Computed values

a single Mg adatom on Ta(110) / transition-state theory on RPBE with r2SCAN+rVV10's prefactor (remark: the same calculation in r2SCAN+rVV10 missed its lab check on barriers; only a scale, as the barrier is under 3 kT) / rate constant k_hop(250 °C) per path, easiest direction 1.6e+11 s⁻¹ / rate constant k_hop(400 °C) per path, easiest direction 2.7e+11 s⁻¹